First-principles data

At the ωB97M-V with measured sublimation enthalpies level, the reaction Ru(Me-amd)2(CO)2(g) + 2 N2H4(g) → Ru(s) + 8 HCN(g) + 2 CO(g) + 9 H2(g) (Me-amd: N,N'-dimethylacetamidinate) (remark: this method missed its lab check) shows a reaction enthalpy ΔH at T = 298 K of 10.04 eV.
At the ωB97M(2) with measured sublimation enthalpies level, the reaction 3 [MoF5]2(g) → Mo(s) + 5 MoF6(g) (remark: the same calculation in ωB97M-V missed its lab check) shows a reaction enthalpy ΔH at T = 298 K of 2.49 eV.